LDA run on SSe₅Sn₃ [P3m1, no. 156] finished: hole mass (harmonic mean over directions) = 0.553 m_e
PBE+D3(BJ) run on Bi2Se3 [Pnma], -3% biaxial strain in the (010) plane (remark: doubtful) finished: hole mass (harmonic mean over directions) = 0.532 m_e [expt.: unstrained Bi2Se3 (R-3m): hole mass 0.125 m_e]
optB88-vdW run on BaCaO₆Ti₂ [Fm-3m, no. 225] (remark: doubtful) finished: hole mass (harmonic mean over directions) = 1.145 m_e
mBJ run on anti-K2NiF4-type OSb₂Sr₄ finished: hole mass (harmonic mean over directions) = 0.369 m_e
LDA run on alpha-CaF₂ finished: hole mass (harmonic mean over directions) = 1.799 m_e
r2SCAN+rVV10 run on Cl₃F₃Sc₂ [P-6m2, no. 187] (remark: doubtful) finished: hole mass (harmonic mean over directions) = 2.059 m_e
r2SCAN+D3(BJ) run on GaS, 2D slab, with the lattice vectors of GaSe (remark: doubtful) finished: hole mass (harmonic mean over directions) = 1.913 m_e
PBE run on Ca₂O₆SnTi [Fm-3m, no. 225] (remark: doubtful) finished: hole mass (harmonic mean over directions) = 1.127 m_e
TPSS run on Zr3SnO8 [R-3] finished: hole mass (harmonic mean over directions) = 3.178 m_e
LDA run on Al₂N₃Y [Cmc2₁, no. 36], +2% axial strain in the [010] direction finished: hole mass (harmonic mean over directions) = 1.385 m_e, energy relative to the unstrained cell = 2.568 meV/atom, uniaxial stress, positive in tension = 3.486 GPa
r2SCAN run on ordered Ge₀.₂₅Si₀.₇₅O₂ [P3, no. 143], pressurized to 1.5 GPa finished: hole mass (harmonic mean over directions) = 1.914 m_e
PBEsol run on BiBrS, 2D slab finished: hole mass (harmonic mean over directions) = 0.812 m_e
PBE+D3(BJ) run on FK₃Te [Pm-3m, no. 221], +1.2% (001) biaxial strain finished: hole mass (harmonic mean over directions) = 0.676 m_e, energy relative to the unstrained cell = 1.414 meV/atom, mean in-plane stress, positive in tension = 0.610 GPa
PBE run on cubic perovskite CsF₃Mg finished: hole mass (harmonic mean over directions) = 1.426 m_e
WC run on CdP₂ [I4₁22, no. 98], strained +1.5% in shear between [110] and [001] finished: hole mass (harmonic mean over directions) = 0.546 m_e
vdW-DF-cx run on Ga₆In₂Se₅Te₃ [P3m1, no. 156], pressurized to 2 GPa finished: hole mass (harmonic mean over directions) = 0.096 m_e
MS2 run on O₂SnZn [P4mm, no. 99] (remark: doubtful) finished: hole mass (harmonic mean over directions) = 1.659 m_e
GLLB-SC run on Al₇As₆Ga₂P₃ [Cm, no. 8] finished: hole mass (harmonic mean over directions) = 0.286 m_e
MS2 run on MgLaLuO4 [I4mm] (remark: doubtful) finished: hole mass (harmonic mean over directions) = 2.786 m_e
PBE run on Si5GeN8 [Pm] finished: hole mass (harmonic mean over directions) = 1.101 m_e
PBE run on Ge₃HfO₈ [Immm, no. 71], +0.75% axial strain in the [010] direction finished: hole mass (harmonic mean over directions) = 1.643 m_e, energy relative to the unstrained cell = 0.550 meV/atom, uniaxial stress, positive in tension = 2.190 GPa
r2SCAN run on Ga5PAs4 [R3m], +1.5% biaxial strain in the (0001) plane finished: hole mass (harmonic mean over directions) = 0.142 m_e, energy relative to the unstrained cell = 5.141 meV/atom, mean in-plane stress, positive in tension = 2.506 GPa
PBEsol run on AlCu₃In₂O₆ [P-3m1, no. 164], -1% (10-10) biaxial strain (remark: doubtful) finished: hole mass (harmonic mean over directions) = 2.314 m_e
LDA run on Mg2Cl3Br [P3m1] finished: hole mass (harmonic mean over directions) = 0.814 m_e, shear modulus (Hill average) = 14.97 GPa, Young's modulus (Hill average) = 37.86 GPa, elastic constant C11 = 73.72 GPa, elastic constant C12 = 20.24 GPa
PBE run on KAsO2 [R-3m] finished: hole mass (harmonic mean over directions) = 2.281 m_e
LDA run on TiSi4C5 [R3m], at 2 GPa finished: hole mass (harmonic mean over directions) = 0.761 m_e
PBE run on BiCaMg₂P [P3m1, no. 156] finished: hole mass (harmonic mean over directions) = 0.218 m_e
PBEsol run on Pb2ZrSnO6 [Cm], +2.4% biaxial strain in the (001) plane, other dimensions held (remark: doubtful) finished: hole mass (harmonic mean over directions) = 1.498 m_e
LDA run on WMo3S8 [P-6m2] finished: hole mass (harmonic mean over directions) = 0.773 m_e
LAK run on BiNaO₃ [C2/m, no. 12] (remark: doubtful) finished: hole mass (harmonic mean over directions) = 4.276 m_e
r2SCAN run on cubic perovskite BaO₃Ti, biaxially strained by +2.4% in the (001) plane, cell otherwise fixed (remark: doubtful) finished: hole mass (harmonic mean over directions) = 1.241 m_e
PBEsol run on Al₂CS [P3m1, no. 156] finished: hole mass (harmonic mean over directions) = 0.530 m_e, shear modulus (Hill average) = 59.44 GPa, Young's modulus (Hill average) = 147.7 GPa, elastic constant C11 = 222.8 GPa, elastic constant C12 = 69.22 GPa